Simulation summary

Q: What does DFT-r2SCAN give for a Si dangling bond (backed by three O) near the interface of SiO2 on Si0.75Ge0.25(001) strained to Si (3.6 Å into the amorphous SiO2 from interface 2, total charge 0, reaction: Si-F + H2O → Si-OH + HF) (remark: one path at one site in one model; the products have a lower arrangement; not checked against measurements)?
A: The energy of the final state relative to the neutral passivated site alone and H2O in the gas is 0.38 eV.

Q: What does r2SCAN+rVV10 give for an As dangling bond with mixed Al/Ga/In back bonds (one of each) near the As-terminated In<sub>0.5</sub>Ga<sub>0.5</sub>As(001)/Al<sub>2</sub>O<sub>3</sub> interface (1.0 Å into the In0.5Ga0.5As from interface 2, the lower As-terminated (001) face of In0.5Ga0.5As against Al2O3, total charge 0, reaction: As-H + H2O → As-OH + H2) (remark: one path at one site in one model; an end point may not be fully relaxed; the end is hardly a minimum; not checked against measurements)?
A: The energy of the final state relative to the neutral passivated site alone and H2O in the gas is 0.70 eV.

Task: estimate the DFT-HSE06 result for an interfacial Si dangling bond (O₂Si back-bonds) at the Si(110)/SiO<sub>2</sub> interface (1.4 Å into the amorphous SiO2 from interface 1, total charge 0, reaction: Si-H + H2O → Si-OH + H2) (remark: one path at one site in one model; the products have a lower arrangement; not checked against measurements).
Answer: energy of the final state relative to the neutral passivated site alone and H2O in the gas -0.26 eV